Q: What does r2SCAN+D3(BJ) give for In3TeS2 (space group P-3m1) (on the lattice of Bi3TeS2)?
A: The average DOS within approximately ±0.4 eV of the Fermi level is 0.282 states/eV per atom.